First-principles data

[r²SCAN with semicore states] amorphous In-Ga-Zn oxide (In:Ga:Zn = 2:1:3), O atom (bonded to 1 In and 2 Ga at 1.80 to 2.09 Å), defect-free, quenched sample 6 (remark: such values missed their lab check; a learned potential made the glass): ¹⁷O QCC (C_Q) = 4.99 MHz
[LAK on r²SCAN geometries] glassy Ga₂O₃, O atom (bonded to 3 Ga; 3.24 Å from the defect) at an O vacancy holding two H (charge 0; as two H on metals; the missing O was bonded to 3 Ga; nearest metals Ga at 1.7 Å, Ga at 2.1 Å, Ga at 2.9 Å, Ga at 3.2 Å and Ga at 3.5 Å) (remark: such values missed their lab check; a learned potential made the glass): ¹⁷O QCC (C_Q) = 5.23 MHz
[r2SCAN] amorphous phase of In-Ga-Zn-O with 3:1:2 cation stoichiometry, O atom (bonded to 3 In and 1 Ga; 3.87 Å from the defect) at an O vacancy (charge +2; the missing O was bonded to 2 In, 1 Ga and 1 Zn; nearest metals In at 2.0 Å, Ga at 2.1 Å, In at 2.6 Å, Zn at 2.8 Å and Zn at 3.2 Å) (remark: such values missed their lab check; a learned potential made the glass; includes a lasting rearrangement of the glass; the sign means little, as η is near 1): ¹⁷O QCC (C_Q) = 3.14 MHz, asymmetry parameter of the nuclear quadrupole interaction = 0.90
[r2SCAN] a-GaZnO (Ga:Zn = 1:5), O atom (bonded to 1 Ga and 3 Zn; 3.41 Å from the defect) at an O vacancy (charge 0; the missing O was bonded to 2 Ga and 1 Zn; nearest metals Ga at 1.6 Å, Ga at 1.8 Å, Zn at 2.5 Å, Zn at 3.0 Å and Zn at 3.4 Å) (remark: such values missed their lab check; a learned potential made the glass): ¹⁷O QCC (C_Q) = 2.82 MHz, asymmetry parameter of the nuclear quadrupole interaction = 0.76
[LAK on r²SCAN geometries] amorphous phase of In-Ga-Zn-O with 2:3:1 cation stoichiometry, O atom (bonded to 1 In, 2 Ga and 1 Zn at 1.90 to 2.47 Å), quenched, defect-free, sample ID 8 (remark: such values missed their lab check; a learned potential made the glass): ¹⁷O QCC (C_Q) = 5.68 MHz
[HSE06 on r²SCAN geometries] amorphous InGaZnO4 of low density (5.53 g/cm³), O atom (bonded to 1 In, 1 Ga and 2 Zn; 2.70 Å from the defect) at an O vacancy holding one H (charge -1; as H on metal; the missing O was bonded to 3 In and 1 Zn; nearest metals Zn at 2.1 Å, In at 2.3 Å, In at 2.5 Å, In at 2.5 Å and In at 2.8 Å) (remark: such values missed their lab check; a learned potential made the glass; it may ionize in a larger cell; metals trap two of the electrons, and in HSE06 such forms are almost never as stable as charge +1): ¹⁷O QCC (C_Q) = 2.35 MHz
[r2SCAN] a-GaZnO (Ga:Zn = 1:2), O atom (bonded to 1 Ga and 3 Zn; 3.81 Å from the defect) at an O vacancy holding one H (charge +1; as H on metal; the missing O was bonded to 1 Ga and 3 Zn; nearest metals Zn at 1.7 Å, Zn at 2.3 Å, Zn at 2.5 Å, Zn at 2.6 Å and Ga at 3.3 Å) (remark: such values missed their lab check; a learned potential made the glass; includes a lasting rearrangement of the glass): ¹⁷O QCC (C_Q) = -2.39 MHz, asymmetry parameter of the nuclear quadrupole interaction = 0.15
[HSE06 on r²SCAN geometries] amorphous In-Zn oxide (In:Zn = 2:1), O atom (neighbours In at 2.10 Å (which has 5 O), In at 2.15 Å (3 O), In at 2.20 Å (6 O); 3.15 Å from the defect) at an O vacancy (charge 0; the missing O was bonded to 3 In; nearest metals In at 1.6 Å, In at 2.0 Å, In at 2.4 Å, Zn at 3.1 Å and In at 3.5 Å) (remark: such values missed their lab check; a learned potential made the glass): ¹⁷O QCC (C_Q) = 5.70 MHz, asymmetry parameter of the nuclear quadrupole interaction = 0.56
[LAK on r²SCAN geometries] amorphous In-Ga oxide (In:Ga = 3:1), O atom (bonded to 2 In and 1 Ga at 1.88 to 2.14 Å), defect-free, quenched sample 6 (remark: such values missed their lab check; a learned potential made the glass): ¹⁷O QCC (C_Q) = 4.25 MHz
[HSE06 on r²SCAN geometries] a-InZnO (In:Zn = 1:5), O atom (bonded to 1 In and 3 Zn; 3.78 Å from the defect) at interstitial H (charge +1; as a hydroxyl; nearest metals Zn at 2.3 Å, Zn at 2.4 Å, Zn at 2.5 Å, Zn at 2.6 Å and Zn at 3.1 Å) (remark: such values missed their lab check; a learned potential made the glass): ¹⁷O QCC (C_Q) = 1.65 MHz
[r2SCAN] a-InZnO (In:Zn = 5:1), O atom (bonded to 4 In; 3.50 Å from the defect) at an O vacancy holding two H (charge +2; as one H on metal and a hydroxyl; the missing O was bonded to 2 In and 1 Zn; nearest metals Zn at 1.8 Å, In at 2.2 Å, In at 2.5 Å, In at 3.4 Å and In at 3.4 Å) (remark: such values missed their lab check; a learned potential made the glass): ¹⁷O QCC (C_Q) = 3.68 MHz, asymmetry parameter of the nuclear quadrupole interaction = 0.43
[HSE06 on r²SCAN geometries] a-InZnO (In:Zn = 1:1), O atom (bonded to 2 In and 2 Zn; 3.05 Å from the defect) at an O vacancy (charge 0; the missing O was bonded to 3 In and 1 Zn; nearest metals Zn at 1.6 Å, In at 2.0 Å, In at 2.0 Å, In at 2.9 Å and In at 3.1 Å) (remark: such values missed their lab check; a learned potential made the glass): ¹⁷O QCC (C_Q) = -3.26 MHz